Computed values

crystal	functional	remark	segregation energy relative to the most stable site in bulk Ta (negative = favourable) [eV]
in-plane N diffusion in the Σ5 (310)/[001] symmetric tilt GB of BCC Ta	PBEsol	the same calculation in r2SCAN missed its lab check	-0.53